Simulation summary

[r²SCAN] Cu2Ni5Cr (I4/mmm, No. 139), Fe_Cr center, 1 out of 4: lattice constant a = 3.542 Å, c-axis lattice parameter = 13.96 Å, average distance from the impurity site to the 12 nearest atoms = 2.476 Å, relative change in mean atomic volume = 0.088 %
[r²SCAN] SnAu5 (R32, No. 155), Rh_Sn center, x_Rh = 25%: lattice constant a = 5.075 Å, c-axis lattice parameter = 14.52 Å, average distance from the impurity site to the 12 nearest atoms = 2.885 Å, relative change in mean atomic volume = -2.088 %
[r²SCAN] Cu3Ca3P2Sb (P-62m, No. 189): lattice constant a = 6.815 Å, c-axis lattice parameter = 4.224 Å, ρ_calc = 4.834 g/cm³, ⟨d_NN⟩ = 2.692 Å, P–neighbour distance averaged over the 9 closest atoms = 2.791 Å
[r²SCAN] cadmium diphosphide (Pna21, No. 33), Ir_Cd center, 1 out of 16: lattice constant a = 9.873 Å, b = 5.405 Å, c-axis lattice parameter = 5.165 Å, average distance from the impurity site to the 4 nearest atoms = 2.305 Å, relative change in mean atomic volume = -1.804 %
[HSE] CaPS3, Se_P center in a sheet, 1 out of 6: lattice constant a = 6.621 Å, thickness between the outermost atoms = 3.402 Å, areal strain based on area per atom = 1.868 %
[r²SCAN] Ga3P2As (R3, No. 146), Sb_As center (site 1 of 2), 1 out of 4: lattice constant a = 6.783 Å, c-axis lattice parameter = 19.39 Å, average distance from the impurity site to the 4 nearest atoms = 2.574 Å, relative change in mean atomic volume = 2.071 %
[r²SCAN] In4AgCu3Hf4Mg4 (P-43m, No. 215): lattice constant a = 6.720 Å, ρ_calc = 8.584 g/cm³, ⟨d_NN⟩ = 2.888 Å, Hf–neighbour distance averaged over the 14 closest atoms = 3.103 Å
[r²SCAN] FeBaSi3 (I4mm, No. 107): lattice constant a = 4.282 Å, c-axis lattice parameter = 10.04 Å
[r²SCAN] ordered AlAs0.5Sb0.5 (I-42d, No. 122): lattice constant a = 5.930 Å, c-axis lattice parameter = 11.82 Å
[r²SCAN] MoW2 (Cmcm, No. 63): lattice constant a = 3.169 Å, b = 13.44 Å, c-axis lattice parameter = 4.474 Å, ρ_calc = 16.16 g/cm³, ⟨d_NN⟩ = 2.741 Å, smallest interatomic separation = 2.741 Å
[GGA-PBEsol] BiMoTi2 (P4/mmm, No. 123): lattice constant a = 3.435 Å, c-axis lattice parameter = 5.977 Å
[r²SCAN] SbFeO2F2 (C2/c, No. 15), Ge_Sb center, 1 out of 6: lattice constant a = 11.97 Å, b = 5.024 Å, c-axis lattice parameter = 5.452 Å, average distance from the impurity site to the 4 nearest atoms = 1.792 Å, relative change in mean atomic volume = 0.864 %
[r²SCAN] Cu6La2Sr (P6/mmm, No. 191): lattice constant a = 7.437 Å, c-axis lattice parameter = 3.947 Å, ρ_calc = 6.559 g/cm³, ⟨d_NN⟩ = 2.689 Å, smallest interatomic separation = 2.449 Å
[HSE] ZrS2Br2, two-dimensional structure: lattice constant a = 6.831 Å, b = 12.08 Å, thickness between the outermost atoms = 3.947 Å
[r²SCAN] Sn3ZnRh4Sr2 (C222, No. 21), Bi_Sn center (5-fold site), 1 out of 9: lattice constant a = 6.316 Å, b = 6.325 Å, c-axis lattice parameter = 10.77 Å, average distance from the impurity site to the 5 nearest atoms = 2.685 Å, relative change in mean atomic volume = 0.561 %
[r²SCAN] Sc4SbTe3 (Cmmm, No. 65), Bi_Sb center, 1 out of 4: lattice constant a = 8.351 Å, b = 11.79 Å, c-axis lattice parameter = 4.168 Å, average distance from the impurity site to the 6 nearest atoms = 2.951 Å, relative change in mean atomic volume = 0.394 %